DFT results

Calculations on Mn-for-Si substitution at the CSL interface of tetragonal MoSi$_2$(110) and WC-type TaN(0001) (Ta-terminated) (A = 0.71 nm² per solute, coincidence lattice of 4:9 surface meshes, azimuthal rotation 0.1°, TaN strained by 2.8% and 2.5%) with DFT-r2SCAN (remark: not checked against measurements; an idealized interface, with no sites tried inside the TaN; the host has moments that may be an artifact; the conductor would break within itself first) yield a free-surface segregation energy E$_{seg}$^FS (solute on the TaN fracture surface, referenced to a substitutional site in bulk MoSi$_2$, negative if bound) of -0.46 eV.
With DFT-r2SCAN, we obtain for Cu occupying Si sites at the coincidence-lattice interface of tetragonal MoSi$_2$(110) against N-terminated TiN(111) (A = 0.71 nm² per solute, coincidence lattice of 4:9 surface meshes, azimuthal rotation 0.1°, TiN strained by 0.9% and 0.6%) (remark: not checked against measurements; an idealized interface, with no sites tried inside the TiN; the fracture surfaces are metastable) a free surface segregation energy, bulk MoSi$_2$ substitutional site → MoSi$_2$ fracture surface (negative when surface-bound) of -0.74 eV.